{"formula": "GaN", "case": "complex of a Ga vacancy and B replacing Ga, lowest-energy configuration for each charge state", "xc": "hybrid DFT (HSE06)", "remark": "not checked against measurements", "Fermi level above E_V at which the stable charge state changes between -1 and -2, for a hydrostatic volume change of -1.5% [eV]": 1.894, "Fermi level above E_V at which the stable charge state changes between -1 and -2, for a hydrostatic volume change of +1.5% [eV]": 1.872, "defect level E(-1/-2) − E_v, (001) biaxial strain of -2% [eV]": 1.870, "defect level E(-1/-2) − E_v, (001) biaxial strain of +2% [eV]": 1.750, "ε(-1/-2) − E_VBM for the lowest-energy orientation under [100] uniaxial stress at -1% strain [eV]": 1.848, "ε(-1/-2) − E_VBM for the lowest-energy orientation under [100] uniaxial stress at +1% strain [eV]": 1.856}
{"formula": "clean Ge(001)-2×1", "case": "band of the Si-C stretch of CH3 bonded to Si (mixed with the wag of SiH2 bonded to C and Ge; one mode per cell) at the reacting site after the step SiH3CH3(g) → SiH2CH3* + H* (at the two atoms of one dimer (bare Ge and bare Ge)), 2.6 nm² cell", "xc": "r²SCAN+rVV10", "remark": "the product may have lower forms", "harmonic frequency [1/cm]": 706, "harmonic wavenumber ν̃ of the deuterated analogue (D instead of H) [1/cm]": 629}
{"formula": "amorphous mixed oxide of indium, gallium and zinc in the atomic proportions 2:1:3", "case": "O atom (bonded to 2 In and 1 Zn; 2.86 Å from the defect) at interstitial H (charge -1; as H on metal; nearest metals Zn at 1.6 Å, Zn at 1.7 Å, Zn at 2.8 Å, Zn at 2.8 Å and Ga at 3.0 Å)", "xc": "DFT (r2SCAN)", "remark": "such values missed their lab check; a learned potential made the glass; usually not the lowest form at this charge", "C_Q (e²qQ/h) of ¹⁷O [MHz]": 4.38, "η (EFG)": 0.52}
{"formula": "IrAl3", "sg": "P63/mmc", "case": "(0001) surface plane, Na3As-structured slab, 15.5 Å thick, cut with steps, 8.53 by 8.53 Å periodic cell, inter-axis angle 60°, on one of the two faces, the Al atom 1.38 Å below the topmost atom", "xc": "DFT (r2SCAN)", "remark": "r2SCAN probably overstates the clean faces' magnetism; may depend on the slab's thickness", "q_Bader [e]": 1.42, "minimum Al-Al distance [Å]": 2.503}